Calculated properties

Compound, Symmetry, Case, Functional, Total energy minus that of the P1 configuration in which 67% of pairs are unlike [meV atom⁻¹]
Zn5Te2SSe2, No. 1, "P1 configuration, 61% heteroatomic pairs", DFT-r2SCAN, 0.107